compound	space group	case	method	cleavage energy E_cl [J m-2]
TeAsI	P21/m	sheet, 1 layer	r²SCAN+D3(BJ)	0.26
rhombohedral SiSbSe3	R-3, No. 148	atomically thin sheet, 1 layer thick	r²SCAN+D3(BJ)-ATM+SOC	0.23
4H-cadmium bromide	-	atomically thin sheet, number of layers: 2	HSE06+D3	0.15
hexagonal SnZnSeTe	P6_3mc, No. 186	atomically thin sheet, number of layers: 2	r²SCAN+rVV10	0.38
AuHS	Aem2	sheet, 2 layers	r²SCAN+D3(BJ)	0.40
trigonal Mg2SeI2	P-3m1, No. 164	atomically thin sheet, number of layers: 2	HSE06+D3	0.16
monoclinic Pb2CdO2I2	C2/m, No. 12	atomically thin sheet, 1 layer thick	rVV10	0.43
Cu2CrSe4	I-42m	sheet, 3 layers	rVV10	0.47
Pd2Te2SeS	P3m1	sheet, 3 layers	rVV10	0.93
VSn2S4Se2	C2/m	sheet, 2 layers	r²SCAN+D3(BJ)	0.31
SrTl2O2	R-3m	sheet, 3 layers	r²SCAN+D4	0.29
monoclinic In3GaSe2S2	Pm, No. 6	atomically thin sheet, number of layers: 2	r²SCAN+D3(BJ)	0.26